DFT results

Task: estimate the r²SCAN result for CuNi$_{3}$La$_{2}$P$_{4}$ in P-4m2.
Answer: formation energy from the elements -1.02 eV per atom

Q: What does r2SCAN+rVV10 give for Rb$_{2}$CsSbSe$_{4}$ in I-4?
A: The formation energy from the elements is -0.94 eV per atom.

Q: What does r²SCAN give for VNp$_{3}$Na$_{4}$S$_{8}$ in R-3m?
A: The formation energy from the elements is -1.76 eV per atom.

Task: estimate the r²SCAN result for VGaCa$_{2}$O$_{6}$ in P2$_{1}$/c.
Answer: formation energy from the elements -2.80 eV per atom

Q: What does r2SCAN+U+rVV10 give for AgV2Br6 in P-31m?
A: The formation energy from the elements is -0.94 eV per atom.

Task: estimate the r²SCAN result for Au$_{4}$MnHf in P4/mmm.
Answer: formation energy from the elements -0.44 eV per atom

Task: estimate the r²SCAN result for Zr$_{4}$CaS$_{8}$ in C2/m.
Answer: formation energy from the elements -1.92 eV per atom

Task: estimate the r2SCAN+rVV10 result for GeAt$_{2}$ in R-3m.
Answer: formation energy from the elements -0.17 eV per atom